First-principles data

When a neutral tin-site vacancy in RuRhZnSn (F4̄3m, no. 216) (32-atom supercell) is calculated with DFT (PBEsol), the electronic density of states near the Fermi level (within about 0.4 eV) is 0.711 states/eV per atom. When V₈AlGe₂ (C2/m, no. 12) is calculated with r2SCAN meta-GGA, the electronic density of states near the Fermi level (within about 0.4 eV) is 0.753 states/eV per atom. When a silver-on-zinc substitution in Ca₃Mg₇Zn₂ (R3̄m, no. 166) (on 1 of 8 sublattice sites) is calculated with DFT (PBEsol), the electronic density of states near the Fermi level (within about 0.4 eV) is 0.600 states/eV per atom. When ordered Hf₀.₅Zr₀.₅V₂ (F4̄3m, no. 216) is calculated with HSEsol, the electronic density of states near the Fermi level (within about 0.4 eV) is 1.663 states/eV per atom. When a lead-on-germanium substitution in LaPd₂GeSb (Cmme, no. 67) (on 1 of 6 sublattice sites) is calculated with DFT (PBEsol), the electronic density of states near the Fermi level (within about 0.4 eV) is 0.440 states/eV per atom. When Hg substituting for Al in ZrAuAl2 (P4/mmm) (1 in 16) is calculated with r2SCAN meta-GGA, the electronic density of states near the Fermi level (within about 0.4 eV) is 0.389 states/eV per atom. We ran r2SCAN meta-GGA on a palladium-on-gold substitution in ZrAuCu (P6̄m2, no. 187) (6.25% Pd-doped) and found that its electronic density of states near the Fermi level (within about 0.4 eV) is 0.614 states/eV per atom. We ran HSE06 hybrid DFT on Sr₂Au₃Ga₆ (P6̄2m, no. 189) and found that its electronic density of states near the Fermi level (within about 0.4 eV) is 0.341 states/eV per atom. When YRu₂BP (Cmcm, no. 63) is calculated with r2SCAN meta-GGA, the electronic density of states near the Fermi level (within about 0.4 eV) is 0.500 states/eV per atom. We ran OFR2 on a neutral antimony-site vacancy (4-fold site) in Sr₂MgPd₄Sb₃ (P4̄m2, no. 115) (30-atom supercell) (remark: doubtful: the cell's symmetry or starting geometry may have kept it from a lower structure) and found that its electronic density of states near the Fermi level (within about 0.4 eV) is 0.517 states/eV per atom. When an antimony-on-silicon substitution in LaCu₆Si₂ (P4/mmm, no. 123) (12.5% Sb-doped) is calculated with HSEsol, the electronic density of states near the Fermi level (within about 0.4 eV) is 0.303 states/eV per atom. When a sulfur-on-nitrogen substitution (site 1 of 2) in Sc₂Hf₃NbN₆ (C2/m, no. 12) (on 1 of 18 sublattice sites) is calculated with MS-B86bl, the electronic density of states near the Fermi level (within about 0.4 eV) is 0.241 states/eV per atom.